Calculated properties

H-covered Si(100)-(2×1) at 1 ML (one H per dimer atom), reaction Si-H* + SiMe3(OEt) → Si-SiMe3* + EtOH (ligand exchange on a hydrogen-ended surface), 1.18 nm² surface cell / ωB97M-V//r2SCAN+rVV10 (remark: not checked against measurements) / activation barrier (from the adsorbed state): 2.07 eV / transition-state energy (relative to the separated reactants): 1.59 eV / reverse barrier (from the adsorbed products): 1.31 eV / overall barrier (largest rise from any state to a later one, desorption included): 2.07 eV